Compound & Space group & Case & Theory & Remark & Result \\
\hline
BiNbTe₄ & P2₁/m & at 1 GPa & PBE+D3(BJ) & - & density of states within about 0.4 eV of the Fermi level 0.585 states/eV per atom \\
Hf$_2$S$_3$Te$_5$W$_2$ & Pm & - & GGA-PBE & - & density of states within about 0.4 eV of the Fermi level 0.547 states/eV per atom \\
C14 Laves phase Cr$_2$Hf & - & - & WC & - & density of states within about 0.4 eV of the Fermi level 0.844 states/eV per atom \\
C$_4$MoSi$_3$ & Cm & -3% uniaxial strain along [001] & WC & doubtful: the average over energy may be far from the value at the Fermi level itself, and can even change the other way & density of states within about 0.4 eV of the Fermi level 0.234 states/eV per atom \\
CNZr$_2$ & R$\bar{3}$m & - & LAK & - & density of states within about 0.4 eV of the Fermi level 0.236 states/eV per atom \\
Nb2CN & Amm2 & - & WC & - & density of states within about 0.4 eV of the Fermi level 0.415 states/eV per atom \\
TaNbMo4P6 & Cm & -4.5% biaxial strain in the (100) plane & GGA-PBE & doubtful: the average over energy may be far from the value at the Fermi level itself, and can even change the other way & density of states within about 0.4 eV of the Fermi level 0.439 states/eV per atom \\
CsGa$_7$ & R$\bar{3}$m & - & r²SCAN & - & density of states within about 0.4 eV of the Fermi level 0.177 states/eV per atom \\
As$_3$Cu$_4$Mn$_4$P & Amm2 & -1% biaxial strain in the (001) plane & GGA-PBEsol & not the ground state & density of states within about 0.4 eV of the Fermi level 0.676 states/eV per atom; spin polarisation near the Fermi level -13.64 %; largest spin moment on one atom 2.624 μB; energy relative to the unstrained cell 1.556 meV/atom \\
SnFeGe & Ima2 & spins ferromagnetic & PBE+D2 & - & density of states within about 0.4 eV of the Fermi level 0.596 states/eV per atom; spin polarisation near the Fermi level -23.65 %; largest spin moment on one atom 1.679 μB \\
CoMnSc$_{12}$Te$_4$ & P$\bar{6}$2m & +1.5% biaxial strain in the (0001) plane & GGA-PBEsol & - & density of states within about 0.4 eV of the Fermi level 1.034 states/eV per atom; energy relative to the unstrained cell 4.324 meV/atom; mean in-plane stress, positive in tension 2.181 GPa \\
Co2AuCu3Sn6 & P312 & +2.4% uniaxial strain along [11-20] & GGA-PBE & - & density of states within about 0.4 eV of the Fermi level 0.520 states/eV per atom \\